First-principles data

Compound, System, Functional, Remark, Result
shorted FeCAP made of (001)-oriented Pca21 Hf0.5Zr0.5O2 and Mo(110) electrodes, "8 cation planes thick, ordered alloy, bcc Mo strained to fit the film, abrupt single-domain model, polarization counted from cubic fluorite, with Al in place of all the outermost cations and 1/2 O removed for each outermost cation at its top interface, polarized away from the top interface, planes counted from the interface that the polarization points away from", r²SCAN+rVV10, not checked against measurements, polar cation–anion off-centring along the film normal in cation layer 2 0.22 angstrom; polar cation–anion off-centring along the film normal in cation layer 3 0.23 angstrom; polar cation–anion off-centring along the film normal in cation layer 4 0.23 angstrom; polar cation–anion off-centring along the film normal in cation layer 5 0.24 angstrom; polar cation–anion off-centring along the film normal in cation layer 6 0.24 angstrom; polar cation–anion off-centring along the film normal in cation layer 7 0.23 angstrom
a shorted capacitor of polar (Pca21) ZrO2 (001) between W(110) electrodes, "4 cation planes thick, bcc W strained to fit the film, abrupt single-domain model, polarization counted from cubic fluorite, planes counted from the interface that the polarization points away from", r²SCAN+rVV10, not checked against measurements, polar cation–anion off-centring along the film normal in cation layer 2 0.30 angstrom; polar cation–anion off-centring along the film normal in cation layer 3 0.32 angstrom
shorted FeCAP made of (001)-oriented Pca21 Hf0.5Zr0.5O2 and W(110) electrodes, "8 cation planes thick, ordered alloy, bcc W strained to fit the film, abrupt single-domain model, polarization counted from cubic fluorite, with 1/6 O removed for each outermost cation at its top interface, polarized toward the top interface, planes counted from the interface that the polarization points away from", r²SCAN+rVV10, not checked against measurements, polar cation–anion off-centring along the film normal in cation layer 2 0.29 angstrom; polar cation–anion off-centring along the film normal in cation layer 3 0.30 angstrom; polar cation–anion off-centring along the film normal in cation layer 4 0.30 angstrom; polar cation–anion off-centring along the film normal in cation layer 5 0.31 angstrom; polar cation–anion off-centring along the film normal in cation layer 6 0.31 angstrom; polar cation–anion off-centring along the film normal in cation layer 7 0.31 angstrom
(001)-oriented polar orthorhombic Hf0.5Zr0.5O2 (space group Pca2_1) between short-circuited tungsten-terminated WN(0001) electrodes, "8 cation planes thick, ordered alloy, NiAs-type WN strained to fit the film, abrupt single-domain model, polarization counted from cubic fluorite, planes counted from the interface that the polarization points away from", r²SCAN+rVV10, not checked against measurements; the electrode is strained by up to 7.2%, polar cation–anion off-centring along the film normal in cation layer 2 0.26 angstrom; polar cation–anion off-centring along the film normal in cation layer 3 0.29 angstrom; polar cation–anion off-centring along the film normal in cation layer 4 0.29 angstrom; polar cation–anion off-centring along the film normal in cation layer 5 0.30 angstrom; polar cation–anion off-centring along the film normal in cation layer 6 0.30 angstrom; polar cation–anion off-centring along the film normal in cation layer 7 0.30 angstrom
(001)-oriented polar orthorhombic Hf0.5Zr0.5O2 (space group Pca2_1) between short-circuited titanium-terminated TiN(111) electrodes, "8 cation planes thick, ordered alloy, rock-salt TiN strained to fit the film, abrupt single-domain model, polarization counted from cubic fluorite, with 1 O removed for each outermost cation at its top interface, polarized toward the top interface, planes counted from the interface that the polarization points away from", r²SCAN+rVV10, not checked against measurements, polar cation–anion off-centring along the film normal in cation layer 2 0.24 angstrom; polar cation–anion off-centring along the film normal in cation layer 3 0.25 angstrom; polar cation–anion off-centring along the film normal in cation layer 4 0.25 angstrom; polar cation–anion off-centring along the film normal in cation layer 5 0.25 angstrom; polar cation–anion off-centring along the film normal in cation layer 6 0.25 angstrom; polar cation–anion off-centring along the film normal in cation layer 7 0.22 angstrom
a shorted capacitor of polar (Pca21) Hf0.5Zr0.5O2 (001) between O-ended RuO2(100) electrodes, "8 cation planes thick, ordered alloy, rutile RuO2 strained to fit the film, abrupt single-domain model, polarization counted from cubic fluorite, planes counted from the interface that the polarization points away from", r²SCAN+rVV10, not checked against measurements; the film became distorted at an interface, polar cation–anion off-centring along the film normal in cation layer 2 0.11 angstrom; polar cation–anion off-centring along the film normal in cation layer 3 0.19 angstrom; polar cation–anion off-centring along the film normal in cation layer 4 0.19 angstrom; polar cation–anion off-centring along the film normal in cation layer 5 0.20 angstrom; polar cation–anion off-centring along the film normal in cation layer 6 0.19 angstrom; polar cation–anion off-centring along the film normal in cation layer 7 0.18 angstrom
a shorted capacitor of polar (Pca21) Hf0.5Zr0.5O2 (001) between N-ended VN(111) electrodes, "8 cation planes thick, ordered alloy, rock-salt VN strained to fit the film, abrupt single-domain model, polarization counted from cubic fluorite, planes counted from the interface that the polarization points away from", r²SCAN+rVV10, not checked against measurements; an electrode reconstructed, polar cation–anion off-centring along the film normal in cation layer 2 0.36 angstrom; polar cation–anion off-centring along the film normal in cation layer 3 0.37 angstrom; polar cation–anion off-centring along the film normal in cation layer 4 0.37 angstrom; polar cation–anion off-centring along the film normal in cation layer 5 0.37 angstrom; polar cation–anion off-centring along the film normal in cation layer 6 0.38 angstrom; polar cation–anion off-centring along the film normal in cation layer 7 0.39 angstrom
Pca2_1 Hf0.5Zr0.5O2(001) ferroelectric capacitor with Si-terminated CoSi2(001) electrodes under short-circuit boundary conditions, "8 cation planes thick, ordered alloy, fluorite-type CoSi2 strained to fit the film, abrupt single-domain model, polarization counted from cubic fluorite, with 1 O removed for each outermost cation at its top interface, polarized away from the top interface, planes counted from the interface that the polarization points away from", r²SCAN+rVV10, not checked against measurements; the electrode is strained by up to 5.1%, polar cation–anion off-centring along the film normal in cation layer 2 0.28 angstrom; polar cation–anion off-centring along the film normal in cation layer 3 0.29 angstrom; polar cation–anion off-centring along the film normal in cation layer 4 0.29 angstrom; polar cation–anion off-centring along the film normal in cation layer 5 0.29 angstrom; polar cation–anion off-centring along the film normal in cation layer 6 0.30 angstrom; polar cation–anion off-centring along the film normal in cation layer 7 0.29 angstrom
a shorted capacitor of polar (Pca21) ZrO2 (001) between N-ended WN(0001) electrodes, "8 cation planes thick, NiAs-type WN strained to fit the film, abrupt single-domain model, polarization counted from cubic fluorite, planes counted from the interface that the polarization points away from", r²SCAN+rVV10, not checked against measurements; the electrode is strained by up to 6.8%; an electrode reconstructed, polar cation–anion off-centring along the film normal in cation layer 2 0.40 angstrom; polar cation–anion off-centring along the film normal in cation layer 3 0.40 angstrom; polar cation–anion off-centring along the film normal in cation layer 4 0.40 angstrom; polar cation–anion off-centring along the film normal in cation layer 5 0.40 angstrom; polar cation–anion off-centring along the film normal in cation layer 6 0.42 angstrom; polar cation–anion off-centring along the film normal in cation layer 7 0.42 angstrom
(001)-oriented polar orthorhombic Hf0.5Zr0.5O2 (space group Pca2_1) between short-circuited zirconium-terminated ZrN(111) electrodes, "8 cation planes thick, ordered alloy, rock-salt ZrN strained to fit the film, abrupt single-domain model, polarization counted from cubic fluorite, planes counted from the interface that the polarization points away from", r²SCAN+rVV10, not checked against measurements; the electrode is strained by up to 6.7%, polar cation–anion off-centring along the film normal in cation layer 2 0.24 angstrom; polar cation–anion off-centring along the film normal in cation layer 3 0.25 angstrom; polar cation–anion off-centring along the film normal in cation layer 4 0.25 angstrom; polar cation–anion off-centring along the film normal in cation layer 5 0.25 angstrom; polar cation–anion off-centring along the film normal in cation layer 6 0.24 angstrom; polar cation–anion off-centring along the film normal in cation layer 7 0.23 angstrom
a shorted capacitor of polar (Pca21) Hf0.5Zr0.5O2 (001) between Rh(001) electrodes, "8 cation planes thick, ordered alloy, fcc Rh strained to fit the film, abrupt single-domain model, polarization counted from cubic fluorite, planes counted from the interface that the polarization points away from", r²SCAN+rVV10, not checked against measurements; the electrode is strained by up to 6.2%; an electrode reconstructed, polar cation–anion off-centring along the film normal in cation layer 2 0.31 angstrom; polar cation–anion off-centring along the film normal in cation layer 3 0.32 angstrom; polar cation–anion off-centring along the film normal in cation layer 4 0.32 angstrom; polar cation–anion off-centring along the film normal in cation layer 5 0.32 angstrom; polar cation–anion off-centring along the film normal in cation layer 6 0.33 angstrom; polar cation–anion off-centring along the film normal in cation layer 7 0.34 angstrom
(001)-oriented polar orthorhombic ZrO2 (space group Pca2_1) between short-circuited titanium-terminated TiN(111) electrodes, "4 cation planes thick, rock-salt TiN strained to fit the film, abrupt single-domain model, polarization counted from cubic fluorite, polarity named as it started, planes counted from the interface that the polarization points away from", r²SCAN+rVV10, not checked against measurements; the film distorted out of its phase, polar cation–anion off-centring along the film normal in cation layer 2 0.10 angstrom; polar cation–anion off-centring along the film normal in cation layer 3 0.16 angstrom
a shorted capacitor of polar (Pca21) ZrO2 (001) between O-ended RuO2(100) electrodes, "8 cation planes thick, rutile RuO2 strained to fit the film, abrupt single-domain model, polarization counted from cubic fluorite, polarity named as it started, planes counted from the interface that the polarization points away from", r²SCAN+rVV10, not checked against measurements; the film's middle turned into the tetragonal phase; an electrode reconstructed, polar cation–anion off-centring along the film normal in cation layer 2 -0.01 angstrom; polar cation–anion off-centring along the film normal in cation layer 3 0.01 angstrom; polar cation–anion off-centring along the film normal in cation layer 4 0.01 angstrom; polar cation–anion off-centring along the film normal in cation layer 5 0.01 angstrom; polar cation–anion off-centring along the film normal in cation layer 6 0.01 angstrom; polar cation–anion off-centring along the film normal in cation layer 7 0.05 angstrom
a shorted capacitor of polar (Pca21) HfO2 (001) between Si-ended WSi2(001) electrodes, "8 cation planes thick, tetragonal WSi2 strained to fit the film, abrupt single-domain model, polarization counted from cubic fluorite, planes counted from the interface that the polarization points away from", r²SCAN+rVV10, not checked against measurements, polar cation–anion off-centring along the film normal in cation layer 2 0.31 angstrom; polar cation–anion off-centring along the film normal in cation layer 3 0.32 angstrom; polar cation–anion off-centring along the film normal in cation layer 4 0.32 angstrom; polar cation–anion off-centring along the film normal in cation layer 5 0.33 angstrom; polar cation–anion off-centring along the film normal in cation layer 6 0.34 angstrom; polar cation–anion off-centring along the film normal in cation layer 7 0.35 angstrom
a shorted capacitor of wurtzite AlN (0001) between W(110) electrodes, "8 cation planes thick, bcc W strained to fit the film, abrupt single-domain model, polarized from bottom to top, with one N moved from the film's outermost layer into the electrode at the bottom interface, one per 42 Å², neutral cell, planes counted from the interface that the polarization points away from", r²SCAN+rVV10, not checked against measurements, polar cation–anion off-centring along the film normal in cation layer 2 0.59 angstrom; polar cation–anion off-centring along the film normal in cation layer 3 0.60 angstrom; polar cation–anion off-centring along the film normal in cation layer 4 0.60 angstrom; polar cation–anion off-centring along the film normal in cation layer 5 0.60 angstrom; polar cation–anion off-centring along the film normal in cation layer 6 0.60 angstrom; polar cation–anion off-centring along the film normal in cation layer 7 0.60 angstrom
short-circuited metal-ferroelectric-metal capacitor with (001)-oriented Pca21 ZrO2 and RhAl(110) electrodes, "8 cation planes thick, CsCl-type RhAl strained to fit the film, abrupt single-domain model, polarization counted from cubic fluorite, planes counted from the interface that the polarization points away from", r²SCAN+rVV10, not checked against measurements, polar cation–anion off-centring along the film normal in cation layer 2 0.31 angstrom; polar cation–anion off-centring along the film normal in cation layer 3 0.32 angstrom; polar cation–anion off-centring along the film normal in cation layer 4 0.32 angstrom; polar cation–anion off-centring along the film normal in cation layer 5 0.32 angstrom; polar cation–anion off-centring along the film normal in cation layer 6 0.33 angstrom; polar cation–anion off-centring along the film normal in cation layer 7 0.34 angstrom
a shorted capacitor of polar (Pca21) Hf0.5Zr0.5O2 (001) between Ni(110) electrodes, "8 cation planes thick, ordered alloy, fcc Ni strained to fit the film, abrupt single-domain model, polarization counted from cubic fluorite, planes counted from the interface that the polarization points away from", r²SCAN+rVV10, not checked against measurements, polar cation–anion off-centring along the film normal in cation layer 2 0.33 angstrom; polar cation–anion off-centring along the film normal in cation layer 3 0.33 angstrom; polar cation–anion off-centring along the film normal in cation layer 4 0.33 angstrom; polar cation–anion off-centring along the film normal in cation layer 5 0.34 angstrom; polar cation–anion off-centring along the film normal in cation layer 6 0.35 angstrom; polar cation–anion off-centring along the film normal in cation layer 7 0.36 angstrom
short-circuited metal-ferroelectric-metal capacitor with (001)-oriented Pca21 Hf0.5Zr0.5O2 and CoAl(110) electrodes, "8 cation planes thick, ordered alloy, CsCl-type CoAl strained to fit the film, abrupt single-domain model, polarization counted from cubic fluorite, polarized from bottom to top, with one O moved from the film's outermost layer into the electrode at the top interface, one per 79 Å², neutral cell, planes counted from the interface that the polarization points away from", r²SCAN+rVV10, not checked against measurements; the electrode is strained by up to 6.9%, polar cation–anion off-centring along the film normal in cation layer 2 0.31 angstrom; polar cation–anion off-centring along the film normal in cation layer 3 0.32 angstrom; polar cation–anion off-centring along the film normal in cation layer 4 0.32 angstrom; polar cation–anion off-centring along the film normal in cation layer 5 0.33 angstrom; polar cation–anion off-centring along the film normal in cation layer 6 0.33 angstrom; polar cation–anion off-centring along the film normal in cation layer 7 0.33 angstrom
Pca21 ZrO2(001) capacitor with LaO-terminated LaNiO3(001) electrodes under short-circuit boundary conditions, "8 cation planes thick, cubic perovskite LaNiO3 strained to fit the film, abrupt single-domain model, polarization counted from cubic fluorite, planes counted from the interface that the polarization points away from", r²SCAN+rVV10, not checked against measurements; the electrode is strained by up to 5.7%; an electrode reconstructed, polar cation–anion off-centring along the film normal in cation layer 2 0.28 angstrom; polar cation–anion off-centring along the film normal in cation layer 3 0.28 angstrom; polar cation–anion off-centring along the film normal in cation layer 4 0.28 angstrom; polar cation–anion off-centring along the film normal in cation layer 5 0.28 angstrom; polar cation–anion off-centring along the film normal in cation layer 6 0.27 angstrom; polar cation–anion off-centring along the film normal in cation layer 7 0.27 angstrom
a shorted capacitor of polar (Pca21) HfO2 (001) between Ag(111) electrodes, "8 cation planes thick, fcc Ag strained to fit the film, abrupt single-domain model, polarization counted from cubic fluorite, planes counted from the interface that the polarization points away from", r²SCAN+rVV10, not checked against measurements, polar cation–anion off-centring along the film normal in cation layer 2 0.28 angstrom; polar cation–anion off-centring along the film normal in cation layer 3 0.29 angstrom; polar cation–anion off-centring along the film normal in cation layer 4 0.29 angstrom; polar cation–anion off-centring along the film normal in cation layer 5 0.29 angstrom; polar cation–anion off-centring along the film normal in cation layer 6 0.30 angstrom; polar cation–anion off-centring along the film normal in cation layer 7 0.33 angstrom
shorted FeCAP made of (001)-oriented Pca21 HfO2 and Hf(0001) electrodes, "8 cation planes thick, hcp Hf strained to fit the film, abrupt single-domain model, polarization counted from cubic fluorite, planes counted from the interface that the polarization points away from", r²SCAN+rVV10, not checked against measurements; the electrode is strained by up to 5.6%, polar cation–anion off-centring along the film normal in cation layer 2 0.30 angstrom; polar cation–anion off-centring along the film normal in cation layer 3 0.31 angstrom; polar cation–anion off-centring along the film normal in cation layer 4 0.31 angstrom; polar cation–anion off-centring along the film normal in cation layer 5 0.31 angstrom; polar cation–anion off-centring along the film normal in cation layer 6 0.32 angstrom; polar cation–anion off-centring along the film normal in cation layer 7 0.32 angstrom
shorted FeCAP made of (001)-oriented Pca21 ZrO2 and Mo(110) electrodes, "6 cation planes thick, bcc Mo strained to fit the film, abrupt single-domain model, polarization counted from cubic fluorite, planes counted from the interface that the polarization points away from", r²SCAN+rVV10, not checked against measurements, polar cation–anion off-centring along the film normal in cation layer 2 0.27 angstrom; polar cation–anion off-centring along the film normal in cation layer 3 0.29 angstrom; polar cation–anion off-centring along the film normal in cation layer 4 0.29 angstrom; polar cation–anion off-centring along the film normal in cation layer 5 0.29 angstrom
Pca21 ZrO2(001) capacitor with VO2-terminated SrVO3(001) electrodes under short-circuit boundary conditions, "8 cation planes thick, cubic perovskite SrVO3 strained to fit the film, abrupt single-domain model, polarization counted from cubic fluorite, planes counted from the interface that the polarization points away from", r²SCAN+rVV10, not checked against measurements; the electrode is strained by up to 6.3%; an electrode reconstructed, polar cation–anion off-centring along the film normal in cation layer 2 0.36 angstrom; polar cation–anion off-centring along the film normal in cation layer 3 0.36 angstrom; polar cation–anion off-centring along the film normal in cation layer 4 0.36 angstrom; polar cation–anion off-centring along the film normal in cation layer 5 0.36 angstrom; polar cation–anion off-centring along the film normal in cation layer 6 0.37 angstrom; polar cation–anion off-centring along the film normal in cation layer 7 0.39 angstrom
shorted FeCAP made of (001)-oriented Pca21 HfO2 and V(110) electrodes, "8 cation planes thick, bcc V strained to fit the film, abrupt single-domain model, polarization counted from cubic fluorite, planes counted from the interface that the polarization points away from", r²SCAN+rVV10, not checked against measurements, polar cation–anion off-centring along the film normal in cation layer 2 0.27 angstrom; polar cation–anion off-centring along the film normal in cation layer 3 0.27 angstrom; polar cation–anion off-centring along the film normal in cation layer 4 0.28 angstrom; polar cation–anion off-centring along the film normal in cation layer 5 0.28 angstrom; polar cation–anion off-centring along the film normal in cation layer 6 0.28 angstrom; polar cation–anion off-centring along the film normal in cation layer 7 0.27 angstrom